Simulation summary

VGaS2Se2 in P-6m2 / optB88-vdW / magnetization M: 0.22 μB/atom
Li4CoAuIn2 in R3m / RPBE / magnetization M: 0.07 μB/atom
Ga2Cr3Nb3 in Pmm2 / optB88-vdW / magnetization M: 0.02 μB/atom
W3ReSe8 in P-6m2 / GGA-PBE / magnetization M: 0.00 μB/atom